Calculated properties

rev-vdW-DF2 gives *NH3 → *NH2 + *H on Mo(110) predosed with chlorine to 5.3 atoms nm⁻² (1.12 nm² cell) (remark: this method missed its lab check on clean surfaces' barriers; the layer rearranges into a higher form than its reference, and a lower one may exist) an activation barrier from the adsorbed reactant of 0.97 eV, a reverse activation barrier from the separately adsorbed products of 1.54 eV and an energy of the transition state less that on the clean surface, both relative to the gas of 0.40 eV.
rev-vdW-DF2 predicts that the elementary step CH3CO* + * → CH3C* + O* on Rh(111) (remark: this method missed its lab check) has an activation barrier from the adsorbed reactant of 1.30 eV.
optB88-vdW//rev-vdW-DF2 gives the transfer of the cyclo[CCHCHCHCHCH] ligand from Ru(cyclo[CCHCHCHCHCH])(chd)* to the Ru(0001) surface, leaving Ru(chd)* (chd: 1,3-cyclohexadiene) (remark: the same calculation in rev-vdW-DF2 missed its lab check) an activation barrier from the adsorbed reactant of 0.53 eV.
optB88-vdW//rev-vdW-DF2 predicts that the Ir(111) surface step *Ir(acac)2 → *Ir(CH3C(O)CC(CH3)O)(acac) + *H (acac: acetylacetonate) (remark: the same calculation in rev-vdW-DF2 missed its lab check) has an activation barrier from the adsorbed reactant of 0.87 eV.
RPBE//rev-vdW-DF2 predicts that the reaction Ti(CH3CH(CH3)O)4* → Ti(CH3CH(CH3)O)3* + CH3CH(CH3)O* on Al-terminated γ-TiAl(110) has an activation barrier from the adsorbed reactant of 0.67 eV and an energy of the transition state relative to the gas-phase reactant of 0.14 eV.
rev-vdW-DF2 predicts that the formation of 2 O* from O2* on the Si-terminated (112) facet of tetragonal MoSi2 initially covered by 7.3 O adatoms per nm² (1.24 nm² cell) (remark: this method missed its lab check on clean surfaces' barriers; the surface itself rearranges; the layer rearranges into a lower form than its reference; an adsorbed state may be short-lived; it may split as it lands; the layer has a lower arrangement that the search missed; counts from the reactant's rearranged layer; the top may be too high, as its layer is in a higher form than the reactant's; may include a further rebuilding of the surface) has an activation barrier from the adsorbed reactant of 0.54 eV.
RPBE//rev-vdW-DF2 gives bond cleavage in SiH4* giving SiH3* + H* on Si-terminated C54-TiSi2(111) after preadsorption of 8.8 Br atoms nm⁻² (1.36 nm² cell) (remark: the surface itself rearranges; the layer rearranges into a lower form than its reference; the layer has a lower arrangement that the search missed; the barrier may be too high, as the path starts above the reactants' lowest state; counts from the reactant's rearranged layer; the top may be too high, as its layer is in a higher form than the reactant's; the search may have missed a lower arrangement of the layer; may include a further rebuilding of the surface; the layer is metastable; the reactant is unbound in this method, so this means little) an activation barrier from the adsorbed reactant of 2.15 eV.